Formula; Case; Method; Remark; Largest antiparallel local magnetic moment (magnitude, within the PAW sphere) [μ_B]; Largest local magnetic moment (magnitude, within the PAW sphere) [μ_B]; Calculated Γ-point energy gap Eg in a supercell with 71 sheet atoms [eV]
H/h-BN (one atom on a free-standing monolayer with a single B vacancy); at the transition state for passing through; HSE06-D3(BJ) on r2SCAN+rVV10 geometries; the top is no saddle, but the path's highest minimum; 0.61; 0.61; 2.44